At the GGA-PBEsol level, the (11-20) face of Al₂CO in R3m (9.7 Å film) shows a conduction band minimum below the vacuum level of 4.85 eV. At the PBE+D3(BJ) level, Mo₃NbS₈ in Pmm2 shows an a-axis lattice constant of 3.190 Å, a b of 11.90 Å and a cell length c of 5.528 Å. According to BLYP, Mo₃ReS₅Se₃ in Pm has a density of electronic states g(E) within roughly 0.4 eV on either side of the Fermi level of 0.261 states/eV per atom. According to r²SCAN, ZnMgO₂ in C2/m has an atomic volume of 9.5 Å3/atom.